Simulation summary

Within DFT (r2SCAN), the Rb(Ag) defect in rhombohedral silver chromium diselenide (AgCrSe2) (space group R3m) (1 in 7) is found to have a net spin magnetisation per cell of 21 μB and a highest spin magnetic moment among all atomic sites of 3.219 μB.